First-principles data

1. HfNi2Si2 (I4/mmm), Ni-site Mo (MoNi), site fraction 1/10: r²SCAN unit cell dimension a 3.749 angstrom, unit-cell parameter c 9.748 angstrom, average nearest-neighbor distance at the 4-coordinate dopant site 2.368 angstrom, relative change in mean atomic volume 2.671 %
2. PdNiGe (P4/nmm), Ni-site Pb (PbNi), site fraction 1/8: r²SCAN unit cell dimension a 3.706 angstrom, unit-cell parameter c 6.283 angstrom, average nearest-neighbor distance at the 8-coordinate dopant site 2.719 angstrom, relative change in mean atomic volume 6.554 %
3. Sc5Co2As (Fmmm), As-site P (PAs), site fraction 1/4: r²SCAN unit cell dimension a 9.393 angstrom, cell parameter along the b axis 9.396 angstrom, unit-cell parameter c 13.36 angstrom, average nearest-neighbor distance at the 8-coordinate dopant site 2.820 angstrom, relative change in mean atomic volume -0.533 %
4. TaSnSe4 (C2/m): r2SCAN+D3(BJ) unit cell dimension a 13.82 angstrom, cell parameter along the b axis 3.657 angstrom, unit-cell parameter c 6.749 angstrom, calculated density 6.825 g/cm3, mean NN distance 2.614 angstrom, average distance from Ta to its 6 nearest neighbors 2.598 angstrom
5. TaV3Ga2C2 (P3m1), Fe substituting for V (site 1 of 3), 8.33% Fe: r²SCAN unit cell dimension a 2.982 angstrom, unit-cell parameter c 12.90 angstrom, average nearest-neighbor distance at the 3-coordinate dopant site 2.043 angstrom, relative change in mean atomic volume -0.158 %
6. NbWS4 (Cm): r2SCAN+D3(BJ) unit cell dimension a 12.22 angstrom, cell parameter along the b axis 3.255 angstrom, unit-cell parameter c 5.650 angstrom, calculated density 6.061 g/cm3, mean NN distance 2.416 angstrom, angle between the a and c axes of the conventional cell 98.97 deg
7. RbO3I (R3m), Rb-site Ba (BaRb), dopant: Ba, 14.3%: r²SCAN unit cell dimension a 6.326 angstrom, unit-cell parameter c 7.879 angstrom, average nearest-neighbor distance at the 12-coordinate dopant site 3.060 angstrom, relative change in mean atomic volume -1.892 %
8. Au3Sn2Bi (P21/m): r²SCAN unit cell dimension a 7.374 angstrom, cell parameter along the b axis 4.205 angstrom, unit-cell parameter c 9.593 angstrom, calculated density 12.00 g/cm3, mean NN distance 2.829 angstrom, angle between the a and c axes of the conventional cell 105.2 deg
9. ordered W0.5Mo4.5Ge2Si (P1), Si-site Sn (SnSi) (next to 10 Mo), site fraction 1/4: r²SCAN unit cell dimension a 4.965 angstrom, cell parameter along the b axis 7.364 angstrom, unit-cell parameter c 7.426 angstrom, average nearest-neighbor distance at the 10-coordinate dopant site 2.795 angstrom, relative change in mean atomic volume 1.868 %
10. ordered GaAs0.25Sb0.75 (Cm), Ga-site Al (AlGa) (site 2 of 6), dopant: Al, 12.5%: HSE06 unit cell dimension a 14.78 angstrom, cell parameter along the b axis 8.529 angstrom, unit-cell parameter c 7.372 angstrom, average nearest-neighbor distance at the 4-coordinate dopant site 2.586 angstrom, relative change in mean atomic volume 0.075 %
11. A15 V3Al: r²SCAN unit cell dimension a 4.783 angstrom [observed: a = 4.829 Å (A15)]
12. Pt9Pd2Sb (P4/mmm), Au substituting for Pd, 1 in 8: r²SCAN unit cell dimension a 4.008 angstrom, unit-cell parameter c 11.70 angstrom, average nearest-neighbor distance at the 12-coordinate dopant site 2.821 angstrom, relative change in mean atomic volume 0.366 %
13. ordered Hf0.5Ti0.5Se1.5Te0.5 (P21/m): r2SCAN+D3(BJ) unit cell dimension a 6.426 angstrom, cell parameter along the b axis 3.696 angstrom, unit-cell parameter c 12.60 angstrom
14. Ba2VN3 (Cmcm): r²SCAN unit cell dimension a 12.03 angstrom, cell parameter along the b axis 6.501 angstrom, unit-cell parameter c 5.850 angstrom
15. L12 Pt3Sn (Pm-3m), Sn-site Ca (CaSn), site fraction 1/8: r²SCAN unit cell dimension a 4.028 angstrom, average nearest-neighbor distance at the 12-coordinate dopant site 2.873 angstrom, relative change in mean atomic volume 0.231 %
16. D019 trititanium aluminide, Ti-site Ni (NiTi), site fraction 1/18: r²SCAN unit cell dimension a 5.729 angstrom, unit-cell parameter c 4.586 angstrom, average nearest-neighbor distance at the 12-coordinate dopant site 2.806 angstrom, relative change in mean atomic volume -1.805 %